Calculations on a surface Pd atom (bonded to H and 9 Pd; level with the adsorbate-free surface's top heavy atom; one of 5 alike) beside reacted SiH2Cl2 (split into Cl2Si (on Pd) and 2 × H (on Pd)) on bare Pd(111) (coverage 0.95 per nm²) with r2SCAN+rVV10 (remark: other products may be lower) yield a Pd-H bond distance of 1.78 Å, a shortest Pd-Pd bond distance of 2.70 Å and a longest Pd–Pd bond length of 2.80 Å.
With r²SCAN, we obtain for the Cl-Zr pair (Cl_O–Zr_Al) in alpha-alumina (ground-state structure at each charge state q) (remark: not checked against measurements) a V_rel (q = +1, EF = VBM) of 22.6 Å³ and a ΔV_rel (q = +1, EF = EC) of 30.6 Å³.
Calculations on the recoil ejection of O from the surface of 2×1 reconstructed Si0.5Ge0.5(100) surface, each dimer atom bearing one H, with O added at a density of 6.5 per square nanometre (PKA: O with 2 O–Si bonds to the surface, depth from topmost atom: 1.21 Å, E_PKA = 12.02 eV, direction: outward normal, cell: 1.22 nm², temperature: 0 K, one trajectory) with r2SCAN molecular dynamics yield a peak retarding force on the recoiling oxygen atom of 6.41 eV/Å, an outward normal displacement of O at peak force of 0.89 Å, an emission angle with respect to the normal at the moment the oxygen escapes the surface of 59 degrees, a lateral kinetic energy of the O atom as it clears the surface of 0.67 eV, a lattice kinetic energy as the departing O atom clears the slab of 1.91 eV and a largest slab-atom displacement at the moment the ejected O comes clear of 1.11 Å.
Calculations on the fourth first-order saddle point for rupture of the Ti-O bond of the Ti(OH)F2-OTi(OH)3 cluster (a model of TiO2) by HF2⁻ in aqueous solution (3 further explicit waters, etchant at 1 mol/L, a path on which the metal first binds the new group; at this point: Ti-O breaks) with B3LYP-D4/C-PCM yield a length of the Ti–O bond to the leaving group of 3.054 Å and an imaginary frequency magnitude of 66 1/cm.